1. tetragonal ordered Ge0.5Si2.5N4 in No. 82, neutral silicon-site vacancy (V_Si) (site 2 of 2), periodic cell with 28 atoms: DFT-PBE net spin magnetization integrated over the cell 4 Bohr magnetons, largest on-site spin moment 0.411 Bohr magnetons
2. Fe2TeO6 in P42/mnm, Se substituting for Te, 1 in 4: DFT-PBE (remark: not the ground state) ΔE_sub 1.80 eV
3. tetragonal TiNbRu2 in No. 123, (1 1 0) face, t_film = 6.5 Å: DFT-PBE (remark: doubtful) D(E) averaged from about 0.2 eV below to about 0.2 eV above EF 0.770 states/eV per atom
4. GeSb2Te4, neutral Te vacancy (next to 6 Sb) in a sheet, 28-atom cell, from the pure elements: DFT-PBEsol defect formation enthalpy ΔHf 1.67 eV
5. fcc copper: PBE+D3 D(E) averaged from about 0.2 eV below to about 0.2 eV above EF 0.287 states/eV per atom, mean magnitude of the group velocity on the Fermi surface 11.31 10⁵ m/s
6. orthorhombic silicon carbide (SiC) in No. 44, neutral carbon self-interstitial (C_i), -3% biaxial strain in the (110) plane, 32-atom supercell: DFT-PBEsol largest host-atom relaxation distance 0.648 angstrom
7. monoclinic Sn2AsPCl2 in No. 6, 2D sheet, 2L: HSE06+D3(BJ)-ATM (remark: doubtful) electron affinity (EA) 3.83 eV
8. diamond cubic silicon: revPBE calculated widest band gap in the vicinity of the Fermi level 0.676 eV, calculated HOMO-LUMO energy gap ΔEHL 0.676 eV; vs observed: band gap = 1.17 eV (diamond)
9. rock-salt potassium hydride, (1 1 0) face, t_film = 7.9 Å: DFT-PBEsol calculated bandgap energy 2.53 eV
10. monoclinic PtNiSiGe in No. 4: PET-OMat-S (machine-learned potential) mean atomic volume 14.6 Å^3/atom
11. trigonal ordered Hf0.25Zr0.75S2 in No. 164, 2D sheet, 2L: PBE+D3(BJ) calculated bandgap energy 1.01 eV
12. Ga3AlO6 in Cm, neutral Al vacancy, 40-atom cell, from the pure elements: DFT-PBEsol defect formation enthalpy ΔHf 12.45 eV
13. tetragonal NbCo2Al in No. 123: PET-OMat-S (machine-learned potential) formation enthalpy -0.35 eV per atom
14. Ta3Nb in Fm-3m: WC D(E) averaged from about 0.4 eV below to about 0.4 eV above EF 1.340 states/eV per atom
15. monoclinic BiSbSeTe2 in No. 12, 2D sheet, 3L: DFT-r2SCAN calculated min. direct gap 0.453 eV
16. β-silicon nitride, (0001) face, t_film = 7.3 Å: DFT-PBEsol ionization energy 5.82 eV